Mg2CdO3 in Cc, No. 9 by DFT (r2SCAN) -> splitting of the top two valence bands 0.09 eV
CsSeO2F in P21/m, No. 11 by r2SCAN+rVV10 -> splitting of the top two valence bands 0.08 eV
Lu2WO6 in P2/c by DFT (r2SCAN) -> splitting of the top two valence bands 0.00 eV
Li3BiZn2O6 in C2/m, No. 12 by DFT (r2SCAN) -> splitting of the top two valence bands 0.00 eV
Ba3SiO5 in I4/mcm, No. 140 by DFT (r2SCAN) -> splitting of the top two valence bands 0.00 eV
C2H8Br3CdN in P21/c by r2SCAN+rVV10 -> splitting of the top two valence bands 0.00 eV
RhAsS in Pca21, No. 29 by DFT (r2SCAN) -> splitting of the top two valence bands 0.00 eV
K3P6N11 in P4132, No. 213 by DFT (r2SCAN) -> splitting of the top two valence bands 0.18 eV
Ca3DyAs3 in Cc, No. 9 by r2SCAN+rVV10 -> splitting of the top two valence bands 0.00 eV
KLiRhF5 in C2/c, No. 15 by DFT (r2SCAN) -> splitting of the top two valence bands 0.06 eV
Nb2S2ICl in Imm2 by DFT (r2SCAN) -> splitting of the top two valence bands 0.48 eV
Nb2FeRuAs2 in Pm by DFT (r2SCAN) -> splitting of the top two valence bands 0.04 eV
AuInS2 in R-3m, No. 166 by DFT (r2SCAN) -> splitting of the top two valence bands 0.65 eV
KNaCdO2 in C2/m, No. 12 by DFT (r2SCAN) -> splitting of the top two valence bands 0.02 eV
BaSrHgSn in F-43m, No. 216 by DFT (r2SCAN) -> splitting of the top two valence bands 0.53 eV
BaICl in Pnma, No. 62 by r2SCAN+rVV10 -> splitting of the top two valence bands 0.10 eV
moschelite (HgI) in I4/mmm, No. 139 by r2SCAN+rVV10 -> splitting of the top two valence bands 0.17 eV
BaZn(SeO4)2 in R-3, No. 148 by DFT (r2SCAN) -> splitting of the top two valence bands 0.00 eV
Cu2HgGeTeS3 in Cm by DFT (r2SCAN) -> splitting of the top two valence bands 0.01 eV
Nd4Al2O9 in P21/c by DFT (r2SCAN) -> splitting of the top two valence bands 0.00 eV
K6Na3GaSb4 in P63/mmc, No. 194 by r2SCAN+rVV10 -> splitting of the top two valence bands 0.00 eV
NaAg2YCl6 in R3, No. 146 by r2SCAN+rVV10 -> splitting of the top two valence bands 0.00 eV
Sr3BiRhO6 in R-3c by DFT (r2SCAN) -> splitting of the top two valence bands 0.22 eV
Al5Sb3Po3 in Pmm2, No. 25 by r2SCAN+rVV10 -> splitting of the top two valence bands 0.79 eV
MgAl2Se4 in P-42m by r2SCAN+rVV10 -> splitting of the top two valence bands 0.00 eV
Cs3TlZn2Br8 in P-3m1 by r2SCAN+rVV10 -> splitting of the top two valence bands 0.46 eV
K2Se2O5 in P1 by DFT (r2SCAN) -> splitting of the top two valence bands 0.32 eV
Ca3Sm2UP6 in C2/m by DFT (r2SCAN) -> splitting of the top two valence bands 0.19 eV
RbLiMg2Cl6 in C2/c by r2SCAN+rVV10 -> splitting of the top two valence bands 0.00 eV
C24H26N4O6S2 in P-1, No. 2 by r2SCAN+rVV10 -> splitting of the top two valence bands 0.86 eV
KC2N2I in C2/m, No. 12 by r2SCAN+rVV10 -> splitting of the top two valence bands 0.10 eV
Sr2Si2Se5 in P21/c, No. 14 by r2SCAN+rVV10 -> splitting of the top two valence bands 0.00 eV